Computed values

At the r2SCAN meta-GGA level, Cu3 Te4 [C2/m] shows an unscreened intraband plasma energy of 5.89 eV, a minimum unscreened ħω_p over polarizations of 5.18 eV, a first (lowest) plasmon energy of 17.32 eV, a plasmonic FOM (−Re ε/Im ε) at 633 nm of 2.1, a solar absorptance αs (opaque) of 25 % and a VLT (10 nm film) of 48 %.

At the r2SCAN meta-GGA level, Co1 Ge2 Hf2 [C2/m] shows an unscreened intraband plasma energy of 3.04 eV, a minimum unscreened ħω_p over polarizations of 2.37 eV, a first (lowest) plasmon energy of 18.86 eV, a solar absorptance αs (opaque) of 48 %, a VLT (10 nm film) of 25 % and a hyperbolic bandwidth of 0.00 eV.

According to r²SCAN+rVV10, Au1 Bi1 Zn1 [R3̄m] has an unscreened intraband plasma energy of 7.55 eV, a minimum unscreened ħω_p over polarizations of 6.24 eV, a first (lowest) plasmon energy of 10.71 eV, a plasmonic FOM (−Re ε/Im ε) at 633 nm of 0.76, a solar absorptance αs (opaque) of 20 % and a VLT (10 nm film) of 20 %.

According to r2SCAN meta-GGA, Ba1 Mg5 Sn2 [Immm] has an unscreened intraband plasma energy of 2.06 eV, a minimum unscreened ħω_p over polarizations of 1.84 eV, a first (lowest) plasmon energy of 11.22 eV, a solar absorptance αs (opaque) of 43 %, a VLT (10 nm film) of 16 % and a hyperbolic bandwidth of 0.00 eV.